{"formula": "As_Si substitutional defect at the Σ11 (113) symmetric [1-10]-tilt grain boundary in fluorite CoSi2", "case": "substitutional at a Si site 1.4 Å from the GB plane, one solute per 0.94 nm²", "xc": "DFT (r2SCAN)", "remark": "not checked against measurements", "segregation energy from a substitutional site in bulk CoSi2 (negative if bound) [eV]": 0.05}